ZrCu2Si2 in I4/mmm, No. 139, (100) facet, 11.2 Å thick layer
functional: r2SCAN meta-GGA
surface energy: 1.84 J/m²

Sr2Pt3Zn6 in P-62m, (10-10) surface, 6.7 Å film
functional: r2SCAN meta-GGA
surface energy: 0.96 J/m²

Pd8Al2Sb in C2/m, No. 12, (100) facet, 6.6 Å thick layer
functional: HSE03
remark: doubtful: it includes the strain energy of another functional's geometry
surface energy: 1.63 J/m²

TiPd in P21/m, No. 11, (010) facet, 9.0 Å thick layer
functional: PET-OMat-S (machine-learned potential)
remark: doubtful
surface energy: 1.59 J/m²

CsBaIrH6 in F-43m, No. 216, (110) facet, 11.7 Å thick layer
functional: HSE06 hybrid DFT
surface energy: 0.20 J/m²

MgY2S3 in P-3m1, No. 164, (10-10) facet, 9.8 Å thick layer
functional: GGA-PBEsol
surface energy: 1.40 J/m²

Ta2Nb4CN5 in C2/m, No. 12, (100) facet, 16.9 Å thick layer
functional: PET-OMAD-S (machine-learned potential)
surface energy: 2.28 J/m²

NbMoAl6 in C2/m, No. 12, (010) facet, 5.8 Å thick layer
functional: r2SCAN meta-GGA
surface energy: 2.02 J/m²